MoWZrS6 in Cm, 2D sheet, 2 monolayers by rVV10 => electron affinity (EA) 5.98 eV
ZnSe in R3m, (11-20) surface, 8.0 Å film by HSE06 => electron affinity (EA) 3.40 eV [measured: ZnSe (F-43m): electron affinity = 4.09 eV (300 K)]
Mg2SeTe in P3m1, (11-20) surface, film thickness 11.0 Å by HSE06 => electron affinity (EA) 3.08 eV
rutile germania, (100) surface, film thickness 4.4 Å by r2SCAN => electron affinity (EA) 5.77 eV
MoSTe in Pmmn, sheet, 1 layer by MS-PBEl => electron affinity (EA) 3.81 eV
CuAsO2 in P-1, 2D sheet, 2 monolayers by HSE06+D3(BJ) => electron affinity (EA) 2.53 eV
Sn3GeO8 in Immm, (010) surface, 9.9 Å film by rSCAN => electron affinity (EA) 6.62 eV
MgCaP2Se6, neutral Mg-on-P antisite (Mg_P) in a sheet, 30-atom simulation cell by HISS (remark: doubtful) => electron affinity (EA) 5.94 eV
indium(III) bromide in C2/m, 2D sheet, 2 monolayers by r2SCAN+D3(BJ) => electron affinity (EA) 4.23 eV
Pt3VS3Se5 in Cm, 2D sheet, 2 monolayers by rVV10 (remark: doubtful) => electron affinity (EA) 5.28 eV
mercury(II) iodide, Cd at the Hg position (Cd_Hg) in a sheet, substituted fraction x = 1/8 by HSEsol => electron affinity (EA) 4.01 eV
GaIn4As2Sb3 in I-4m2, (100) surface, film thickness 6.7 Å by r2SCAN+D3(BJ) => electron affinity (EA) 4.46 eV